{"compound": "monoclinic ordered In1.5Ga1.5N2Sb", "space_group": "Cm, no. 8", "method": "PET-MAD-S 1.6+D3(BJ) (machine-learned potential)", "remark": "without LO-TO splitting", "highest phonon wavenumber at q = 0 (without LO–TO splitting) [1/cm]": 619}
{"compound": "tetragonal cesium lanthanum molybdenum oxide (CsLaMoO5)", "space_group": "P4/nmm, no. 129", "system": "at a pressure of 9 GPa", "method": "HSE06@PBE", "calculated minimum vertical band gap [eV]": 5.087}
{"compound": "hexagonal close-packed Li", "method": "PBE", "mass density [g cm⁻³]": 0.569, "mean nearest-neighbour distance [angstrom]": 3.042, "a [angstrom]": 3.077, "cell length c [angstrom]": 4.939, "avg. NN distance at the Li site (12 neighbors) [angstrom]": 3.060, "observed": "density 0.544 g/cm³ (hcp, 78 K, X-ray diffraction), a = 3.111 Å (alpha, hcp (Mg type), below 72 K)"}
{"compound": "tetragonal hafnium zirconium oxide (Hf2ZrO6)", "space_group": "I4/mmm, no. 139", "method": "PBE", "calculated minimum vertical band gap [eV]": 3.719}